According to HSE06, V3Se4 in P63/m has a calculated energy band gap of 0.0 eV. At the vdW-DF2 level, the Mn2TiSb(110) surface in Fm-3m (slab thickness = 4.2 Å) (remark: doubtful) shows a net magnetic moment μ of 0.8 μ_B/atom. At the r2SCAN level, Ir4Y2GeSi3 in P-4m2 shows a lattice parameter a of 4.138 Å and a cell parameter along the c axis of 9.826 Å. According to PBEsol+SOC, Co5FeZr6 in Cmmm has a net magnetic moment μ of 0.4 μ_B/atom. At the SOGGA11 level, Ta-site Hf (site 1 of 4) in Ta4Ti3SiC4 in P3m1 (1/16 substitution) (remark: doubtful: it includes the strain energy of another functional's geometry) shows a substitutional energy of -0.5 eV. At the r2SCAN level, Zr2Bi4AgLi3O8Se4 in C222 shows a calculated energy band gap of 1.5 eV. At the r2SCAN level, the NiPdF6(10-10) surface in R-3 (slab thickness = 5.7 Å) shows an E_surf of 1.2 J/m^2. At the PBEsol+D3(BJ) level, the Ag3KTe2(110) surface in C2/m (slab thickness = 13.0 Å) shows an E_vac − E_VBM of 4.1 eV. At the r2SCAN level, the (001) surface of LiBeN in P21/c (4.7 Å film) shows an E_surf of 2.6 J/m^2. At the vdW-DF3-opt1 level, Zr-site Sc (6-fold site) in hexagonal zirconium monoxide in P-62m (16.7% Sc-doped) shows a density of states N(E) averaged over approximately EF ± 0.4 eV of 0.295 states/eV per atom. According to SevenNet-l3i5 (machine-learned potential), a neutral vacant Pt site (site 3 of 7) in PdPt7Ge2Si6 in Pm (vs. pure elements, 32 atoms/cell) has an E_f of 1.5 eV. According to HSE06, MnAsSe in P21/c has a net magnetic moment μ of 0.6 μ_B/atom.